PET-OMat-S (machine-learned potential) predicts that orthorhombic InGe₂Te₃ (Immm) has a shear modulus (Hill average) of 23.78 GPa, a Young's modulus (Hill average) of 61.44 GPa, a Poisson's ratio (Hill average) of 0.292, a longitudinal speed of sound in a polycrystal of 3.598 km/s, a transverse speed of sound in a polycrystal of 1.950 km/s and an elastic Debye temperature of 212.2 K.